Within r2SCAN+rVV10, Ba1 S3 Sr1 Zn1 in #62 (at a temperature of 600 K) is found to have a lattice component of thermal conductivity (κl) of 1.3 W/m-K, a lattice contribution to thermal conductivity in the isotopically pure limit of 1.3 W/m-K, a lattice thermal conductivity of a polycrystal with 100 nm grains of 1.1 W/m-K, a thermal diffusivity α (lattice only) of 0.80 mm²/s, a heat capacity at constant volume (Cv) of 1.64 MJ/(m³ K) and a heat-capacity-weighted anharmonic linewidth-to-frequency ratio in percent of 4.1.
Within DFT (r2SCAN), Mg1 O5 Si1 Ti1 in #9 (at a temperature of 600 K) is found to have a lattice component of thermal conductivity (κl) of 2.8 W/m-K, a lattice contribution to thermal conductivity in the isotopically pure limit of 2.8 W/m-K, a lattice thermal conductivity of a polycrystal with 100 nm grains of 2.6 W/m-K, a thermal diffusivity α (lattice only) of 0.84 mm²/s, a heat capacity at constant volume (Cv) of 3.31 MJ/(m³ K) and a heat-capacity-weighted anharmonic linewidth-to-frequency ratio in percent of 7.3.
Within DFT (r2SCAN), Cl1 Nd3 O8 Si2 in #15 (at a temperature of 600 K) is found to have a phonon thermal conductivity along the a axis of 1.0 W/m-K, a lattice thermal conductivity κl in the b direction of 1.1 W/m-K and a κL along c of 1.4 W/m-K.
Bi1 Si1 Te3 in #148 (at a temperature of 600 K) was studied in r2SCAN+rVV10, where its phonon thermal conductivity along the a axis equals 1.4 W/m-K, its lattice thermal conductivity κl in the b direction equals 1.4 W/m-K and its κL along c equals 0.40 W/m-K.
Cl3 W1 in #1 (at a temperature of 300 K) was studied in r2SCAN+U+rVV10, where its lattice component of thermal conductivity (κl) equals 0.91 W/m-K, its lattice contribution to thermal conductivity in the isotopically pure limit equals 0.93 W/m-K, its lattice thermal conductivity of a polycrystal with 100 nm grains equals 0.69 W/m-K, its thermal diffusivity α (lattice only) equals 0.56 mm²/s, its heat capacity at constant volume (Cv) equals 1.63 MJ/(m³ K) and its heat-capacity-weighted anharmonic linewidth-to-frequency ratio in percent equals 1.3.
Within r2SCAN+U, Co2 O4 Sr1 in #11 (at a temperature of 300 K) is found to have a lattice component of thermal conductivity (κl) of 23 W/m-K, a lattice contribution to thermal conductivity in the isotopically pure limit of 23 W/m-K, a lattice thermal conductivity of a polycrystal with 100 nm grains of 13 W/m-K, a thermal diffusivity α (lattice only) of 8.4 mm²/s, a heat capacity at constant volume (Cv) of 2.72 MJ/(m³ K) and a heat-capacity-weighted anharmonic linewidth-to-frequency ratio in percent of 0.65.
As1 Bi1 Ca1 Mg2 in #156 (at a temperature of 300 K) was studied in r2SCAN+rVV10, where its lattice component of thermal conductivity (κl) equals 3.6 W/m-K, its lattice contribution to thermal conductivity in the isotopically pure limit equals 3.6 W/m-K, its lattice thermal conductivity of a polycrystal with 100 nm grains equals 2.2 W/m-K, its thermal diffusivity α (lattice only) equals 2.4 mm²/s, its heat capacity at constant volume (Cv) equals 1.48 MJ/(m³ K) and its heat-capacity-weighted anharmonic linewidth-to-frequency ratio in percent equals 1.6.
Nb2 O5 in #19 (at a temperature of 300 K) was studied in DFT (r2SCAN), where its lattice component of thermal conductivity (κl) equals 2.8 W/m-K, its lattice contribution to thermal conductivity in the isotopically pure limit equals 2.8 W/m-K, its lattice thermal conductivity of a polycrystal with 100 nm grains equals 2.2 W/m-K, its thermal diffusivity α (lattice only) equals 1.3 mm²/s, its heat capacity at constant volume (Cv) equals 2.10 MJ/(m³ K) and its heat-capacity-weighted anharmonic linewidth-to-frequency ratio in percent equals 2.7. In experiments on Nb2 O5 (amorphous), the thermal conductivity is 1 W/(m K) (film, 298 K, before heating, picosecond thermoreflectance).